{"compound": "amorphous Al2O3 (bare surface)", "system": "one impact of a neutral 25 eV H atom, normal incidence, impact line 0.79 Å from an O atom 0.6 Å below the top and 0.88 Å from an Al atom 1.2 Å below the top, slab at 0 K, at peak force on the projectile", "method": "PBEsol on r2SCAN geometries", "remark": "not checked against measurements; one trajectory, not a mean; a learned potential made the glass", "PE vs. resting slab + distant projectile [eV]": 10.78}
{"compound": "wurtzite GaN", "system": "Sn–Mn complex (Sn(Ga)–Mn(Ga)), charge 0, spin 5/2, about C1 symmetry, nucleus: Ga with 4 N at 1.90 to 1.96 Å, 3.17 Å from the atom with the most spin, mean of 2 alike", "method": "DD-PBE0 on HSE06 geometries", "⁶⁹Ga quadrupole coupling constant [MHz]": -11.1, "net unpaired spin inside the atomic Voronoi polyhedron [electrons]": 0.009}
{"compound": "cubic BeTe", "space_group": "F-43m", "system": "tensile loading in the [111] direction, uniaxial stress state", "method": "r²SCAN", "remark": "this method missed its lab check", "ideal tensile strength σ_ideal at the first Cauchy stress maximum [GPa]": 9.76, "theoretical strength as a fraction of the modulus of elasticity E": 0.081}
{"compound": "elementary step ZrCl2(ads) + H(ads) → ZrCl(ads) + HCl(ads) on D023-ZrAl3(110) (Al termination)", "method": "RPBE//rev-vdW-DF2", "remark": "this method puts whole depositions too far uphill", "reaction energy for separately adsorbed reactants and products [eV]": 1.67}